Simulation summary

## thermal ALD of Ni on Ni(111) using Ni(CH2CHCH2)Cp followed by O3 and then H2, doses: 10 Pa for 2 s then 100 Pa for 10 s then 100 Pa for 10 s, with 5 s purges
a mean-field microkinetic model on optB88-vdW//rev-vdW-DF2 (worse than guessing on published processes) results
remark: this model missed its lab check; the model has no sink for the precursor's carbon, so any that stays limits growth
lowest deposition temperature within the ALD window, scanned from 50 to 400 °C: 225 °C

## thermal ALD of Co on Co(0001) using Co(CH2CHCH2)(CO)3 and H2O, doses: 10 Pa for 2 s then 100 Pa for 10 s, with 5 s purges
a mean-field microkinetic model on RPBE//rev-vdW-DF2 (worse than guessing on published processes) results
remark: this model missed its lab check; the model has no sink for the precursor's carbon, so any that stays limits growth; saturation is unsure, as dense layers rebuild the surface
lowest deposition temperature within the ALD window, scanned from 50 to 400 °C: 400 °C